Calculated properties

| Compound | System | Functional | ¹⁴N A-tensor eigenvalue of smallest magnitude [MHz] | ¹⁴N A-tensor eigenvalue of intermediate magnitude [MHz] | ¹⁴N HFC tensor principal value of greatest magnitude [MHz] | Core-polarization contribution to the ¹⁴N isotropic hyperfine coupling constant [MHz] |
|---|---|---|---|---|---|---|
| wurtzite aluminum nitride | pair made of a Ge-for-Al substitution and an Al vacancy, charge +1, spin 3/2, about Cs symmetry, nucleus: N with 3 Al at 1.88 to 1.89 Å, with the most spin, mean of 2 alike | HSE06 | -2.84 | -2.86 | 34.3 | -12.3 |